DFT results

According to WC, the (112̄0) facet of SrCaNi₃ (P3m1, no. 156) (4.0 Å thick layer) has a calculated band gap of 0.0 eV.

According to r2SCAN+D3(BJ), Cl at the Se position (ClSe) (site 2 of 2) in Se₂S (P2₁, no. 4) (1 of 24 replaced) has a substitution energy of 0.6 eV.

According to BEEF-vdW, BaRhBiO₆ (P312, no. 149) has a net magnetic moment of 0.2 μB per atom.

According to DFT-HSE06, Ag₆Cd₂HgSn₃S₆Se₆ (P1, no. 1) has a formation energy of -0.4 eV per atom.

According to DFT-PBEsol, Pb₄Cd₃SeTe₆ (C2/m, no. 12) has a bulk modulus of 50 GPa.

At the DFT-PBEsol level, Zn substituting for Ni in Zr4NiGa (I422) (1 in 4) shows a lattice constant a of 6.714 Å, a lattice constant c of 5.021 Å, a mean distance from the doped site to its 10 nearest neighbours of 2.798 Å and a change in volume per atom of 1.107 %.

According to optB88-vdW, the (001) surface of η-AuSn4 (Ccce) (9.8 Å film) (remark: doubtful: it includes the strain energy of another functional's geometry) has a surface energy of 0.5 J/m².

According to HSE12, the (001) facet of alpha-cristobalite beryllium fluoride (P4₁2₁2, no. 92) (9.9 Å thick layer) has a calculated smallest direct gap of 9.612 eV.

According to r2SCAN+SOC, the neutral Rh vacancy (VRh) (next to 10 Mg) in Mg₉LaRh₃ (P1̄, no. 2) (supercell of 26 atoms) has a density of states within about 0.4 eV of the Fermi level of 0.596 states/eV per atom.

At the DFT-HSE06 level, Hf at the Ta position (HfTa) in Ba₂CoTaO₆ (Fm3̄m, no. 225) (1 of 4 replaced) shows a net spin moment of the cell of 0.999 μB and a largest spin moment on one atom of 0.120 μB.

Experiment gives ZnTe (F-43m) a surface energy of 0.56 J/m² ((110) face, fracture energy, fracture experiments). According to PET-OMat-S (machine-learned potential), the (112̄0) facet of zinc telluride (P6₄22, no. 181) (7.1 Å thick layer) has a surface energy of 0.2 J/m².

According to DFT-HSE06, Y at the Sn position (YSn) in manganese distannide (I4/mcm, no. 140) (1 of 16 replaced) has a density of states within about 0.4 eV of the Fermi level of 0.423 states/eV per atom, a spin polarisation near the Fermi level of -13.75 %, a net spin moment of the cell of 32.09 μB and a largest spin moment on one atom of 4.336 μB.